First-principles data

Ba3 O12 Sn4 Sr1 (Pmmm)
functional: r²SCANh
crystal density: 7.02 g cm⁻³
ΔE vs. competing phases: 9 meV atom⁻¹

Au4 Co1 Ru1 Si6 Y3 (I-4m2)
functional: r2SCAN meta-GGA
crystal density: 8.85 g cm⁻³
ΔE vs. competing phases: 75 meV atom⁻¹
energy of cohesion: 5.01 eV atom⁻¹
total DOS at the Fermi energy: 0.28 per eV per atom

Au3NbTe4 (P-43m)
functional: r²SCAN+rVV10
crystal density: 8.29 g cm⁻³
ΔE vs. competing phases: 1 meV atom⁻¹
energy of cohesion: 3.77 eV atom⁻¹

C8 Hf4 Mg1 Nb6 Sn4 (R-3m)
functional: r2SCAN meta-GGA
crystal density: 9.08 g cm⁻³
ΔE vs. competing phases: 53 meV atom⁻¹
energy of cohesion: 6.72 eV atom⁻¹
total DOS at the Fermi energy: 0.43 per eV per atom

Y3Bi13O24 (R3)
functional: r2SCAN meta-GGA
crystal density: 8.08 g cm⁻³
ΔE vs. competing phases: 17 meV atom⁻¹
energy of cohesion: 4.52 eV atom⁻¹

K2 Nb6 P3 S6 (P-62m)
functional: r2SCAN meta-GGA
crystal density: 4.59 g cm⁻³
ΔE vs. competing phases: 9 meV atom⁻¹
energy of cohesion: 5.33 eV atom⁻¹
total DOS at the Fermi energy: 0.17 per eV per atom

InTa2S4 (Pmm2)
functional: r2SCAN meta-GGA
crystal density: 6.51 g cm⁻³
ΔE vs. competing phases: 18 meV atom⁻¹
energy of cohesion: 5.39 eV atom⁻¹
total DOS at the Fermi energy: 0.36 per eV per atom

B1 Ca1 Ni4 (P6/mmm)
functional: DFT (PBEsol)
crystal density: 6.57 g cm⁻³
total DOS at the Fermi energy: 0.58 per eV per atom

Ge1 Mo1 Si1 (I4mm)
functional: r2SCAN meta-GGA
crystal density: 7.67 g cm⁻³
ΔE vs. competing phases: 58 meV atom⁻¹
energy of cohesion: 4.98 eV atom⁻¹
total DOS at the Fermi energy: 0.07 per eV per atom

Ag4 Al1 I3 Te2 (I-4m2)
functional: r²SCAN+rVV10
crystal density: 5.56 g cm⁻³
ΔE vs. competing phases: 62 meV atom⁻¹
energy of cohesion: 2.87 eV atom⁻¹

YRhMoO6 (Pna21)
functional: r2SCAN meta-GGA
crystal density: 6.06 g cm⁻³
ΔE vs. competing phases: 17 meV atom⁻¹
energy of cohesion: 5.90 eV atom⁻¹

Cs1 Hg1 Rb1 (R3m)
functional: vdW-DF-cx
crystal density: 3.64 g cm⁻³
ΔE vs. competing phases: 71 meV atom⁻¹
total DOS at the Fermi energy: 0.43 per eV per atom

NaCaSbO4 (P21/c)
functional: r2SCAN meta-GGA
crystal density: 4.53 g cm⁻³
ΔE vs. competing phases: 21 meV atom⁻¹
energy of cohesion: 4.67 eV atom⁻¹

N4 Sc5 Zr1 (P2/m)
functional: r²SCAN+rVV10
crystal density: 4.36 g cm⁻³
ΔE vs. competing phases: 39 meV atom⁻¹
energy of cohesion: 6.40 eV atom⁻¹
total DOS at the Fermi energy: 0.30 per eV per atom

Cu1 Ge3 Pt5 (I-4m2)
functional: r2SCAN meta-GGA
crystal density: 14.13 g cm⁻³
ΔE vs. competing phases: 69 meV atom⁻¹
energy of cohesion: 5.20 eV atom⁻¹
total DOS at the Fermi energy: 0.31 per eV per atom

K2 S1 (P-6)
functional: r²SCAN+rVV10
crystal density: 1.98 g cm⁻³
ΔE vs. competing phases: 47 meV atom⁻¹
energy of cohesion: 2.86 eV atom⁻¹
experimental value: K2 S1 (Fm-3m): cohesive energy 2.89 eV per atom (heats of formation); K2 S1 (phase not stated): density 1.805 g/cm³ (287 K, cubic)